Computed values

transition-state theory on HSE06-D3(BJ)//r2SCAN+rVV10 run on amorphous HfO2 with 6.7 OH per nm², tetrakis(dimethylamido)hafnium adsorbed on a full inhibitor layer of 1,2-ethanedithiol (bound by ethanedithiol + OH* → C2H5S2* + H2O; 3.3 per nm²), 1.19 nm² cell, gas at 10 Pa (remark: not checked against measurements; one patch of a glass that a learned potential made; with estimated vibrations) finished: log10 of the equilibrium fractional coverage by the intact molecule at 250 °C, ignoring reactions = -8.2